CsLuTe2 (space group P63/mmc), (11-20) surface, 4.4 Å film / PBEsol / ionization potential 4.85 eV
CaAl<sub>2</sub>Te<sub>4</sub> (space group I422), (100) facet, 16.0 Å thin film / PBEsol / ionization potential 5.50 eV
BaZnSn (space group P6<sub>3</sub>/mmc), (11-20) facet, 4.6 Å thin film / PBEsol / ionization potential 3.10 eV
lithium hafnium chloride, 2D sheet / PBEsol / ionization potential 7.95 eV
ZnBi<sub>2</sub>O<sub>4</sub> (space group C2/m), (010) facet, 6.8 Å thin film / HSE06 / ionization potential 6.21 eV
SrCaSn, slab model of the (110) surface, thickness: approx. 11 Å / r2SCAN / ionization potential 3.33 eV
AgZnPS4 (space group I-4), (100) surface, 11.3 Å film / PBEsol / ionization potential 6.07 eV
Ag<sub>2</sub>GaBS<sub>4</sub> (space group I-4), (100) facet, 8.2 Å thin film / HSE06 / ionization potential 6.41 eV
In<sub>3</sub>Ga<sub>2</sub>As<sub>2</sub>Sb<sub>3</sub> (space group R3m), (11-20) facet, 6.6 Å thin film / HSE06 / ionization potential 5.07 eV
BaAgBi (space group P4/nmm), (100) facet, 10.0 Å thin film / r2SCAN+D3(BJ)-ATM / ionization potential 3.06 eV
MgPb<sub>3</sub>S<sub>2</sub>Se<sub>2</sub> (space group R-3m), (10-10) facet, 4.7 Å thin film / r2SCAN / ionization potential 5.03 eV
Cu2SnCl6, sheet / HSE12s / ionization potential 7.40 eV
LiBi<sub>3</sub>O<sub>4</sub>At<sub>2</sub> (space group Amm2), (110) facet, 5.9 Å thin film / HSE06 / ionization potential 5.17 eV
Mn<sub>2</sub>NiO<sub>8</sub> (space group P-3), 2D sheet, 1 layer thick / HISS / ionization potential 9.42 eV
TlCdInBr<sub>6</sub> (space group P312), (11-20) facet, 14.0 Å thin film / HISS / ionization potential 8.14 eV
SrYAgSe<sub>3</sub> (space group P2<sub>1</sub>/m), (100) facet, 8.0 Å thin film / r2SCAN / ionization potential 5.67 eV
VGaO<sub>3</sub> (space group Cmcm), (010) facet, 12.1 Å thin film / r2SCAN (remark: not the ground state) / ionization potential 4.04 eV
SnGe<sub>4</sub>Se<sub>4</sub>Te (space group R3m), (11-20) facet, 4.0 Å thin film / HSE06 / ionization potential 5.23 eV
Cs<sub>2</sub>Zn<sub>2</sub>STe<sub>2</sub> (space group C2/m), (110) facet, 12.4 Å thin film / MS0 / ionization potential 3.79 eV
La<sub>3</sub>ScO<sub>6</sub> (space group Amm2), (010) facet, 18.7 Å thin film / r2SCAN+D3(BJ) / ionization potential 4.90 eV
Pb<sub>5</sub>Se<sub>4</sub>Te (space group I4/mmm), (001) facet, 15.4 Å thin film / HISS / ionization potential 4.66 eV
LaBiO4, (001) film, about 10 Å thick (on the ordered crystal's own axes), with S for the outermost O / HSE06 / ionization potential 6.59 eV
Ag<sub>3</sub>AsSe<sub>4</sub> (space group Pmn2<sub>1</sub>), (100) facet, 11.9 Å thin film / HLE17 / ionization potential 6.28 eV
strontium hexafluorotitanate, slab model of the (110) surface, ≈9-Å-thick layer with the outermost F substituted by Cl, indices in the ordered crystal's lattice basis / PBEsol / ionization potential 5.61 eV
SnZnTe<sub>2</sub>, neutral Te vacancy (V<sub>Te</sub>) (next to 3 Sn) in a sheet, periodic cell with 36 atoms / PBEsol (remark: doubtful) / ionization potential 5.34 eV
TaMoReSe6 (space group Cm), sheet, 1 layer / r2SCAN+rVV10 / ionization potential 5.34 eV
CaV2O6 (space group C2/c), (001) surface, 11.1 Å film / LDA / ionization potential 7.16 eV
Ag<sub>2</sub>Au<sub>2</sub>AsF (space group Fdd2), (010) facet, 7.1 Å thin film / SCAN / ionization potential 5.84 eV
NaMoF<sub>6</sub> (space group Fm-3m), (001) facet, 4.2 Å thin film / SCAN+rVV10 / ionization potential 6.13 eV
GeSi5 (space group P21/m), (010) surface, 5.8 Å film, hydrogen-capped / PBEsol / ionization potential 4.77 eV
Sc<sub>2</sub>CrH<sub>6</sub> (space group Fm-3m), (111) facet, 7.5 Å thin film / LDA / ionization potential 3.41 eV
SnGeO<sub>4</sub> (space group Pmmm), (001) facet, 9.8 Å thin film / PBEsol+D3(BJ) / ionization potential 6.72 eV